Calculated properties

We ran DD-r2SCANH with spin-orbit coupling on PaO2Cl (Cmcm) and found that its computed band gap is 4.77 eV. When orthorhombic Ta2Ni (#70) is calculated with DFT (PBE), the net magnetic moment is 0.00 μB per atom. We ran r2SCAN+U on Li2NiMnO4 (P2/c) and found that its volume is 8.4 Å³ per atom. We ran DFT (PBE) on orthorhombic Ta5W2B12 (#71) and found that its net magnetic moment is 0.00 μB per atom. When trigonal K4Cu2Sb3Te8 (#164) is calculated with DFT (r2SCAN), the net magnetic moment is 0.00 μB per atom. We ran r2SCAN+D4 on triclinic C7H8S2 (#1) and found that its computed least direct gap is 3.70 eV. We ran DFT (r2SCAN) on monoclinic RbLiMnO2 (#12) and found that its computed band gap is 2.04 eV. When tetragonal LiSr4CuO4(CO3)2 (#121) is calculated with DFT (r2SCAN), the computed band gap is 1.48 eV. When cubic Na2Sr2(O2)3 (#199) is calculated with hybrid DFT (HSE06), the computed band gap is 5.13 eV. When rhombohedral Ti2VB6 (#166) is calculated with DFT (r2SCAN), the formation energy is -1.00 eV per atom. When Li2CdI4 (R3m) is calculated with hybrid DFT (HSE06), the computed least direct gap is 2.55 eV. When monoclinic K2CuAuCl6 (#14) is calculated with DFT (r2SCAN), the hole mass in the lightest direction is 0.31 mₑ, the hole mass in the heaviest direction is 6.53 mₑ, the density-of-states mass of the holes is 3.31 mₑ, the holes' distance to the next band at their edge is 0.29 eV, the holes' least distance to the next band, among the states near their edge is 0.00 eV and the distance from the holes' edge to the other spin's is 0.00 eV.